With GGA-PBE, we obtain for a (010) slab of dimolybdenum carbide [Pbcn] (12.1 Å film) an E$_{vac}$ − E$_{F}$ of 4.1 eV. When Mo2C (phase not stated) is measured, the work function is 4.74 eV.
With optB88-vdW, we obtain for a (110) slab of B2 ruthenium monosilicide (6.1 Å film) an E$_{vac}$ − E$_{F}$ of 5.3 eV.
Calculations on a (110) film of TiAl (about 8 Å thick ({100} on the underlying cubic axes), with Ga for the outermost Al) with GGA-PBE yield an E$_{vac}$ − E$_{F}$ of 3.9 eV.
Calculations on the (100) surface of CoNi2Si6 [I4/mmm] (7.6 Å film) with r²SCAN yield an E$_{vac}$ − E$_{F}$ of 5.0 eV.
Calculations on a (110) slab of rock-salt indium nitride (8.2 Å film) with GGA-PBE yield an E$_{vac}$ − E$_{F}$ of 4.6 eV.
With GGA-PBE, we obtain for a (100) slab of HfCoNiSi$_{2}$ [I$\bar{4}$m2] (3.7 Å film) an E$_{vac}$ − E$_{F}$ of 4.2 eV.
With PBE+D3(BJ), we obtain for a sheet of ZrSeTe [P3m1] (4 layers) (remark: doubtful) an E$_{vac}$ − E$_{F}$ of 4.9 eV.
Calculations on a sheet of MnNiCl2I2 [Cm] (1 layer) with rev-vdW-DF2 (remark: doubtful) yield an E$_{vac}$ − E$_{F}$ of 5.2 eV.
Calculations on a 2D sheet of Mg1 Si1 Te3 [R3m] (2L) with r²SCAN (remark: doubtful) yield an E$_{vac}$ − E$_{F}$ of 4.9 eV.
Calculations on a sheet of In2AsBi [P4mm] (2 layers) with PBEsol+D3 (remark: doubtful) yield an E$_{vac}$ − E$_{F}$ of 4.2 eV.
Calculations on a (100) slab of Mo$_{3}$B$_{2}$ [P4/mbm] (9.0 Å film) with DFT-LDA yield an E$_{vac}$ − E$_{F}$ of 4.4 eV.
Calculations on the (001) surface of Ta3V2C5 [Immm] (15.3 Å film) with GGA-PBE yield an E$_{vac}$ − E$_{F}$ of 4.2 eV.
Calculations on an isolated sheet of ordered Ta$_{0.5}$Nb$_{0.5}$WS$_{4}$ with GGA-PBEsol yield an E$_{vac}$ − E$_{F}$ of 6.0 eV.
With MS2, we obtain for a (100) slab of niobium diphosphide [C2/m] (15.4 Å film) an E$_{vac}$ − E$_{F}$ of 3.7 eV.
With r²SCAN, we obtain for an isolated sheet of ScTaS$_{6}$ [Pm] (1 layer) (remark: doubtful) an E$_{vac}$ − E$_{F}$ of 4.4 eV.
With revPBE, we obtain for a (010) slab of WSiGe [Pmmn] (4.0 Å film) an E$_{vac}$ − E$_{F}$ of 4.4 eV.
With GGA-PBEsol, we obtain for the (100) surface of FeB-type HfSi [Pnma] (13.8 Å film) an E$_{vac}$ − E$_{F}$ of 2.5 eV.
With revPBE+D3(BJ), we obtain for an isolated sheet of vulcanite (copper monotelluride) (1 layer) an E$_{vac}$ − E$_{F}$ of 4.4 eV.
With GGA-PBE, we obtain for a film, in (11$\bar{2}$0) orientation, of manganese antimonide (about 8 Å thick, with Pt for the outermost Mn) an E$_{vac}$ − E$_{F}$ of 4.8 eV.
Calculations on a (110) slab of Ni$_{3}$Sn$_{2}$Bi$_{2}$ [C2/m] (11.6 Å film) with r²SCAN yield an E$_{vac}$ − E$_{F}$ of 4.4 eV.
Calculations on a (010) slab of ordered W$_{0.5}$Mo$_{0.5}$ [Cmmm] (6.7 Å film) with GGA-PBEsol yield an E$_{vac}$ − E$_{F}$ of 4.8 eV.
With GGA-PBEsol, we obtain for a film, in (110) orientation, of Ni$_{2}$ZnGa (about 8 Å thick) an E$_{vac}$ − E$_{F}$ of 4.8 eV.
Calculations on a film, in (110) orientation, of BeNi (about 11 Å thick) with optB88-vdW yield an E$_{vac}$ − E$_{F}$ of 5.4 eV.
With GGA-PBE, we obtain for a (100) slab of Co$_{2}$HfSi$_{2}$ [I4/mmm] (7.4 Å film) an E$_{vac}$ − E$_{F}$ of 4.6 eV.